{"formula": "AlPS4", "sg": "I-4", "xc": "r2SCAN+rVV10", "electron effective mass [m_e]": 0.77}
{"formula": "AgHfZn4", "sg": "P4/mmm", "xc": "SCAN", "electronic density of states near the Fermi level (within about 0.2 eV) [states/eV per atom]": 0.329}
{"formula": "Co3NiRh2Ti2", "sg": "Fmmm", "case": "+1.2% uniaxial strain parallel to [001]", "xc": "r2SCAN+SOC", "calculated E_g [eV]": 0.00}
{"formula": "CuK5O4", "sg": "C2/m", "xc": "MACE-MPA-0 (machine-learned potential)", "volume per atom [Å³ per atom]": 20.2}
{"formula": "L12 Ir3Ti", "sg": "Pm-3m", "xc": "r²SCAN", "electronic density of states near the Fermi level (within about 0.2 eV) [states/eV per atom]": 0.648, "Fermi velocity averaged over the Fermi surface [10⁵ m/s]": 4.910, "free-carrier plasma energy averaged over all directions [eV]": 5.996, "(ρλ)_avg over directions [10⁻¹⁶ Ω m²]": 7.941}
{"formula": "As2ScSi2Zr", "sg": "P4mm", "xc": "PET-MAD-S 1.6 (machine-learned potential)", "second-order elastic constant C44 [GPa]": 9.66, "ν (Hill average)": 0.347, "aggregate compressional wave velocity V_P [km s⁻¹]": 5.211, "aggregate shear-wave velocity V_S [km s⁻¹]": 2.521, "Debye temperature derived from elastic moduli [K]": 320.2}
{"formula": "CaCuGeH", "sg": "P4/nmm", "xc": "MACE-MPA-0 (machine-learned potential)", "E_form [eV atom⁻¹]": -0.39}
{"formula": "Al2N4SnZn", "sg": "I-42m", "xc": "PET-MAD-S 1.6 (machine-learned potential)", "Voigt–Reuss–Hill shear modulus [GPa]": 99.93, "Young's modulus (Voigt–Reuss–Hill average) [GPa]": 252.2, "second-order elastic constant C11 [GPa]": 247.3, "second-order elastic constant C12 [GPa]": 138.5, "second-order elastic constant C13 [GPa]": 139.6, "second-order elastic constant C33 [GPa]": 261.1}